DFT results

Au2HgGeTe4 (space group I-42m); DFT-PBEsol; formation enthalpy 0.0 eV/atom